Calculated properties

Pt3Au [Pm-3m] was studied in PBEsol, where its DOS near EF (about ±0.2 eV) equals 1.113 states/eV per atom.

The (001) surface of Ta3V2C5 [Immm] (7.7 Å film) was studied in PBE, where its DOS near EF (about ±0.2 eV) equals 0.525 states/eV per atom.

Within PBEsol, a (111) film of NbZn3 (about 9 Å thick, with Ag for the outermost Zn) is found to have a DOS near EF (about ±0.2 eV) of 0.818 states/eV per atom.

A slab model of the (110) surface of GaSb (≈9 Å thick, Sb → N substitution at the outermost Sb sites) was studied in revPBE, where its DOS near EF (about ±0.2 eV) equals 0.656 states/eV per atom.

rock salt HfN [Fm-3m] was studied in PBEsol, where its DOS near EF (about ±0.2 eV) equals 0.298 states/eV per atom and its mean Fermi velocity ⟨vF⟩ equals 11.04 10⁵ m/s.

Within PBE, the (010) surface of NbWSi4 [P21/m] (6.9 Å film) is found to have a DOS near EF (about ±0.2 eV) of 0.664 states/eV per atom.

Within r²SCAN, an IrCoCdSi(110) slab [P4mm] (8.0 Å thick film) is found to have a DOS near EF (about ±0.2 eV) of 0.412 states/eV per atom, a spin polarization near the Fermi level of -10.41 % and a largest on-site spin moment of 1.157 μB.

Within PBE, a slab model of the (001) surface of MnSe (≈8 Å thick, Mn → Zn substitution at the outermost Mn sites) is found to have a DOS near EF (about ±0.2 eV) of 0.340 states/eV per atom, a spin polarization near the Fermi level of 41.03 % and a largest on-site spin moment of 4.566 μB.

MnZn [Pm-3m] was studied in PBE, where its DOS near EF (about ±0.2 eV) equals 0.493 states/eV per atom, its mean Fermi velocity ⟨vF⟩ equals 2.881 10⁵ m/s, its spin polarization near the Fermi level equals -52.74 % and its largest on-site spin moment equals 2.773 μB. Measurements on Mn0.50Zn0.50 (alloy, β1, CsCl type, Pm-3m) find an ordered moment of 3.4 μB (for Mn, canted, total Mn moment, neutron diffraction).

a Fe3Al(110) slab [Fm-3m] (8.0 Å thick film) was studied in r²SCAN, where its DOS near EF (about ±0.2 eV) equals 0.736 states/eV per atom, its spin polarization near the Fermi level equals -49.62 % and its largest on-site spin moment equals 2.701 μB.

Within WC, a slab model of the (0001) surface of AuAg3 (≈9 Å thick, Ag → Pt substitution at the outermost Ag sites) (remark: doubtful) is found to have a DOS near EF (about ±0.2 eV) of 0.416 states/eV per atom.

a Pd4S(100) slab [P-42_1c] (7.7 Å thick film) was studied in PBE+rVV10L, where its DOS near EF (about ±0.2 eV) equals 0.637 states/eV per atom.

Within PBEsol, a fcc Ni(111) slab (10.0 Å thick film) is found to have a DOS near EF (about ±0.2 eV) of 1.722 states/eV per atom, a spin polarization near the Fermi level of -80.08 % and a largest on-site spin moment of 0.708 μB.

PdAgCuIn [P3m1] was studied in PW91, where its DOS near EF (about ±0.2 eV) equals 0.335 states/eV per atom and its mean Fermi velocity ⟨vF⟩ equals 8.464 10⁵ m/s.

Within PBE, Fe2O3 [R-3c] is found to have a DOS near EF (about ±0.2 eV) of 0.804 states/eV per atom, a spin polarization near the Fermi level of -97.16 % and a largest on-site spin moment of 0.938 μB. In experiments on it, the ordered moment is 4.9 μB (α, for Fe, 4.2 K).

an InCu3O2(0001) slab [R-3m] (16.2 Å thick film) was studied in r²SCAN, where its DOS near EF (about ±0.2 eV) equals 0.033 states/eV per atom.